Computed values

orthorhombic Al4GaNP4 (Imm2, #44), +2% uniaxial strain along [001], other dimensions held | GFN1-xTB (tight binding) | energy difference ΔE with respect to the unstrained lattice 2.485 meV/atom | uniaxial stress σ (positive in tension) 1.995 GPa